First-principles data

crystal; symmetry; system; functional; result
Mg2Sn3O8; P63mc; -; r2SCAN+U; "share of the heat-carrying phonons' scattering that is by four-phonon collisions at 300 K by the Boltzmann equation in r2SCAN+U 3.0 %; rise in the lattice thermal conductivity in r2SCAN+U at 300 K with one isotope of each element 2.2 %"
Cu2Mg(PO4)2; P21/c; temperature: 300; r2SCAN+U; "share of the heat-carrying phonons' scattering that is by four-phonon collisions at 300 K by the Boltzmann equation in r2SCAN+U 13.4 %; free path beyond which half of the heat is carried at 300 K by the Boltzmann equation in r2SCAN+U 24.4 nm"